Simulation summary

crystal  symmetry  functional  reflectance (λ = 450 nm) [%]  reflectance (λ = 550 nm) [%]  reflectance (λ = 633 nm) [%]  reflectance (λ = 650 nm) [%]
AuCd-type MoIr  -  DFT-r2SCAN  62  58  54  53
Hf4GaGe7  I-4m2, tetragonal  DFT-r2SCAN  55  57  58  58
MgAu4Bi5  C2/m, monoclinic  r2SCAN+rVV10  63  64  65  66
YRhGe3  I4mm, tetragonal  DFT-r2SCAN  55  55  60  61
Y2PdTe  Cmcm, orthorhombic  r2SCAN+rVV10  34  32  36  37
ScTiCu4ZnAl  P4/mmm, tetragonal  DFT-r2SCAN  38  41  47  49
Ag7Zn4Al  C2/m  DFT-r2SCAN  62  67  73  75
Hf4N3  I4/mmm, tetragonal  DFT-r2SCAN  42  50  59  60
Ta6WAl  Pm-3, cubic  DFT-r2SCAN  55  58  63  64
Sc5GeS4  I4/m, tetragonal  DFT-r2SCAN  34  32  26  25
Hf2Ga5  P4/mbm, tetragonal  DFT-r2SCAN  53  57  58  60
La2InAl3  Fmmm, orthorhombic  DFT-r2SCAN  49  46  47  47
TaNi2Cu  I4/mmm, tetragonal  DFT-r2SCAN  50  55  57  55
PdPt3Al4  R3  DFT-r2SCAN  48  47  55  56
LaAu2GaSi  P4/nmm  DFT-r2SCAN  49  50  48  48
Fe5Al2  R-3m, rhombohedral  DFT-r2SCAN  48  52  56  56